Simulation summary

AsO3Sc [P6322] by r²SCAN+rVV10 => volume per atom 14.4 Å³ per atom
lithium cobalt silicide Li4Co2Si3 [P-62m] by r²SCAN+rVV10 => volume per atom 13.6 Å³ per atom
actinium titanium oxide Ac2TiO5 [Pnma] by r²SCAN => volume per atom 16.7 Å³ per atom
Hf2N2Po [Immm] by r²SCANh => volume per atom 19.7 Å³ per atom
TaVNiPt5 intermetallic [P4/mmm] by r²SCAN => volume per atom 14.7 Å³ per atom
CsGaSb4Se12Si2 [P-42c] by r²SCAN+rVV10 => volume per atom 29.4 Å³ per atom
HgTa2O6 [Pbcn] by r²SCAN => volume per atom 13.0 Å³ per atom
potassium magnesium iodide K4MgI6 [R-3c] by r²SCAN+rVV10 => volume per atom 39.7 Å³ per atom
AuReO4 [Cmcm] by r²SCAN => volume per atom 16.9 Å³ per atom
gold indium oxide AuInO2 [R-3m] by r²SCANh => volume per atom 14.6 Å³ per atom
zirconium tin oxide Zr2SnO5 [Iba2] by HSE06 => volume per atom 13.5 Å³ per atom
MgTiCu intermetallic [P4/nmm] by r²SCAN => volume per atom 16.3 Å³ per atom
CeTm2Co intermetallic [Pnma] by r²SCAN => volume per atom 24.8 Å³ per atom
CuFe2O14Sr6W [C2] by r²SCAN+U => volume per atom 12.9 Å³ per atom
BiKSTe [F-43m] by r²SCAN+rVV10 => volume per atom 30.9 Å³ per atom
strontium copper silicide SrCu2Si [Cmcm] by r²SCAN => volume per atom 19.0 Å³ per atom